Formula & Symmetry & System & Functional & Remark & Result \\
\hline
BiNi$_2$InO$_6$ & R3, No. 146 & - & HSE06 & - & electronic permittivity 5.22; refractive index 2.28; birefringence 0.065; reflectance below the gap 0.153; electronic polarisability 16.2 Å³ per formula unit \\
Ba$_2$TeF$_2$ & I4/mmm, No. 139 & - & r²SCAN+rVV10 & - & mean phonon frequency (Ba) 97 cm-1; mean phonon frequency (Te) 82 cm-1; mean phonon frequency (F) 227 cm-1 \\
BaAg2GeSe2S2 & C2 & - & r²SCAN+rVV10 & - & volume 24.8 Å³/atom \\
SrSiTeO$_6$ & P312, No. 149 & hole-type charge carriers & r²SCAN + spin-orbit coupling & The holes are so heavy that they may hop rather than move in bands, which the calculation assumes & highest power factor over relaxation time (300 K) 18 ×10¹⁰ W/(m K² s); highest power factor over relaxation time (600 K) 18 ×10¹⁰ W/(m K² s); highest power factor over relaxation time (900 K) 17 ×10¹⁰ W/(m K² s) \\